Cd8S6SeTe [R3m] by r2SCAN+rVV10 -> computed gap between the highest occupied and lowest unoccupied levels 0.071 eV
In8N3As5 [Pmm2], neutral In vacancy (site 2 of 5), 32-atom cell by r2SCAN+D3(BJ) (remark: doubtful: the moment doesn't fit the electron count, so bands are partly filled on this k-mesh) -> computed gap between the highest occupied and lowest unoccupied levels 0.000 eV
HfGeO4 [P4/nbm], Sc substituting for Hf, 1 in 8 by DSH -> computed gap between the highest occupied and lowest unoccupied levels 0.000 eV, net magnetic moment of the simulation cell (spin only) 1 Bohr magnetons, maximum spin magnetic moment on a single atom 0.062 Bohr magnetons
tetragonal Cu2BeGeTe4 [I-4] by LDA -> computed gap between the highest occupied and lowest unoccupied levels 0.000 eV
Sb2Se3 [P21/m], As substituting for Se (site 3 of 3), 1 in 24 by HSE06 -> computed gap between the highest occupied and lowest unoccupied levels 0.000 eV
rhombohedral Al2InBP4 [R3m], Ga substituting for Al (site 1 of 2), 1 out of 8 by vdW-DF-cx -> computed gap between the highest occupied and lowest unoccupied levels 0.152 eV
monoclinic GaIn7Te8 [C2] by PBEsol -> computed gap between the highest occupied and lowest unoccupied levels 0.000 eV
trigonal ZrHf3S7Se [P3m1], I substituting for S (site 1 of 7), 1 out of 28 by LDA -> computed gap between the highest occupied and lowest unoccupied levels 0.000 eV
rhombohedral SnSb2Te4 [R-3m] by optB86b-vdW -> computed gap between the highest occupied and lowest unoccupied levels 0.086 eV
tetragonal ZrBaO3 [I4/mcm], C substituting for O (6-fold site), x_C = 16.7% by LDA -> computed gap between the highest occupied and lowest unoccupied levels 0.000 eV
Ti4VGa3 [I4/mmm] by HSE06 -> computed gap between the highest occupied and lowest unoccupied levels 0.000 eV
In4GaAs2Sb3 [I-4m2], neutral Ga-on-In antisite (next to 4 Sb), 30-atom cell by PBEsol -> computed gap between the highest occupied and lowest unoccupied levels 0.000 eV
Bi2STeI2, neutral Bi vacancy (next to 3 I, 2 S and 1 Te) in a sheet, simulation box of 36 atoms by r2SCAN+D4 -> computed gap between the highest occupied and lowest unoccupied levels 0.742 eV
tetragonal SnHgCu2Te4 [I-42m], Cr substituting for Hg, 1 out of 4 by HSE06 -> computed gap between the highest occupied and lowest unoccupied levels 0.000 eV, net magnetic moment of the simulation cell (spin only) 4 Bohr magnetons, maximum spin magnetic moment on a single atom 4.040 Bohr magnetons
trigonal Hg3SeTe2 [P3m1], neutral Te vacancy (site 1 of 4), simulation box of 36 atoms by PBEsol -> computed gap between the highest occupied and lowest unoccupied levels 0.000 eV
orthorhombic Hg3CdSTe3 [Pmm2], Ag substituting for Cd, 1 out of 4 by PBEsol -> computed gap between the highest occupied and lowest unoccupied levels 0.000 eV
monoclinic Sn4SeTe3 [P2/c], Sb substituting for Se, 1 out of 4 by PBEsol -> computed gap between the highest occupied and lowest unoccupied levels 0.000 eV
monoclinic NbCrSr2O6 [C2/m], N substituting for O (5-fold site), 1 out of 18 by N12 (remark: not the ground state) -> computed gap between the highest occupied and lowest unoccupied levels 0.000 eV
monoclinic ZnHg3CdTe5 [C2] by r2SCAN -> computed gap between the highest occupied and lowest unoccupied levels 0.127 eV
orthorhombic Cu2SiTe3 [Fdd2] by PBEsol -> computed gap between the highest occupied and lowest unoccupied levels 0.053 eV
wurtzite InAs [P63mc], Ge substituting for In, 1 in 18 by OFR2 -> computed gap between the highest occupied and lowest unoccupied levels 0.000 eV
wurtzite-stannite CdCu2SiS4, Rh substituting for Cd, 1 out of 4 by HSE06 -> computed gap between the highest occupied and lowest unoccupied levels 0.927 eV, net magnetic moment of the simulation cell (spin only) 1 Bohr magnetons, maximum spin magnetic moment on a single atom 0.704 Bohr magnetons
rhombohedral MnBi2PdO6 [R3], Fe substituting for Mn, 1 out of 4 by PBEsol (remark: not the ground state) -> computed gap between the highest occupied and lowest unoccupied levels 0.000 eV
graphite (C) [P63/mmc], Cl substituting for C (site 2 of 2), 6.25% Cl by HSE06 -> computed gap between the highest occupied and lowest unoccupied levels 0.000 eV